Simulation summary

With DFT-r2SCAN, we obtain for Mg₆TaSb₂N₉ (C2/m, no. 12) a density of 6.05 g/cm³, an energy above competing phases of 17 meV/atom and a cohesive energy of 4.47 eV/atom. With DFT-r2SCAN, we obtain for Mo₂GeC (P6₃/mmc, no. 194) an energy of formation of 0.12 eV per atom. Calculations on Ag₁₆Cd₇PdSi₈Se₂₄S₈ (P1, no. 1) with HSEsol yield an energy above competing phases of 49 meV/atom. Calculations on YNb₃O₆ (P6₃22, no. 182) with DFT-r2SCAN yield a bulk modulus of 176 GPa. Calculations on the Mn₇Si₂B₆(001) surface (Pmmn, no. 59) with DFT-r2SCAN yield a surface energy of 1.93 J/m². With r2SCAN+rVV10, we obtain for Cd₃AsI₃ (Cmc2₁, no. 36) a shear modulus of 8 GPa and a Young's modulus of 22 GPa. With DFT-r2SCAN, we obtain for the dizirconium silicide(101) surface (I4/mcm, no. 140) a surface energy of 2.10 J/m². Calculations on IrIn₃₁Sb₃₂ (Cm, no. 8) with r2SCAN+rVV10 yield an energy of formation of -0.15 eV per atom. With DFT-r2SCAN, we obtain for MgRhP (Pnma, no. 62) a bulk modulus of 145 GPa. With G₀W₀@r2SCAN, we obtain for HgF₂·H₂O (P1̄, no. 2) a computed band gap by G0W0 of 4.74 eV. With DFT-r2SCAN, we obtain for VAgAl (P4/nmm) a density of 6.79 g/cm³, a cohesive energy of 3.88 eV/atom and a states at Fermi level of 0.41 per eV per atom. With DFT-r2SCAN, we obtain for In₁₅IrV₁₅SbO₆₄ (P1, no. 1) a net moment of 0.00 μB per atom. With r2SCAN+rVV10, we obtain for the Rb₃CrSe₄(111) surface (Pnma, no. 62) a work function of 3.56 eV. Calculations on LiMg₁₅Ge₁₆Sb₃₁S (P1, no. 1) with HSEsol yield a volume of 30.1 Å³ per atom. Calculations on CaAl12O19 (P63/mmc) with DFT-HSE06 yield a computed band gap of 6.39 eV. Calculations on KBa₂PCl₂ (P6₃mc, no. 186) with r2SCAN+rVV10 yield a computed band gap of 1.64 eV. Calculations on the (221) surface of LiScPt2 (Fm-3m) with DFT-r2SCAN yield a surface energy of 1.42 J/m². With DFT (LDA), we obtain for Cr₄Co₂IrPt (Pmmn, no. 59) a density of 12.95 g/cm³, an energy above competing phases of 30 meV/atom and a states at Fermi level of 0.86 per eV per atom. With a hydrogen-like model (on r2SCAN+rVV10's band mass), we obtain for a bromine substitutional on tellurium (Br_Te) in Bi₃InTe₆ (R3m, no. 160) (remark: a hydrogen-like estimate) a defect's deepest level by HSE06, from the nearer band edge of 0.00 eV and a Br's donor level below the conduction-band bottom, by HSE06 of 0.00 eV. Calculations on Rb2CdZnH2Te2 (Pna21) with r2SCAN+rVV10 yield a density of 4.51 g/cm³, an energy above competing phases of 33 meV/atom and a cohesive energy of 2.41 eV/atom. Calculations on the Zr₃Si₂AsSe₃(001) surface (Pmmn, no. 59) with DFT-r2SCAN yield a work function of 4.76 eV. With DFT-r2SCAN, we obtain for SrCo2F6 (Cm) a density of 4.25 g/cm³, an energy above competing phases of 71 meV/atom and a cohesive energy of 4.67 eV/atom. With r2SCAN+rVV10, we obtain for the Te₂S(110) surface (C2, no. 5) (remark: may be polar) a surface energy of 0.29 J/m². Calculations on Ti₂₉O₁₄N₂₁ (R3̄, no. 148) with DFT-r2SCAN yield a bulk modulus of 174 GPa. Calculations on the ordered In₀.₅Al₀.₅Bi(110) surface (I4̄2d, no. 122) with r2SCAN+rVV10 yield a surface energy of 0.50 J/m². With DFT-r2SCAN, we obtain for Mn2IrAu (P4/nmm) an energy of formation of -0.36 eV per atom. Calculations on Ce6SiO12 (R-3) with DFT-r2SCAN yield a shear modulus of 61 GPa and a Young's modulus of 162 GPa. With r2SCAN+rVV10, we obtain for a neutral tellurium vacancy (V_Te) in Ba₄As₂Te (Pnma, no. 62) a change of the net moment by a vacancy of 0.00 μB. With DFT-r2SCAN, we obtain for the BaLaCu₄(101̄2) surface (P6/mmm, no. 191) a surface energy of 0.77 J/m². Calculations on Ca₃SbTe (P3m1, no. 156) with r2SCAN+rVV10 (remark: the magnetic order is undecided) yield a net moment of 0.13 μB per atom. With DFT-r2SCAN, we obtain for Ti₅Ge₄ (P6₃/mcm, no. 193) a shear modulus of 95 GPa and a Young's modulus of 231 GPa. Calculations on the Ba₂Pd₃Ag₁₄(123̄2) surface (R3̄m, no. 166) with DFT-r2SCAN yield a surface energy of 0.92 J/m².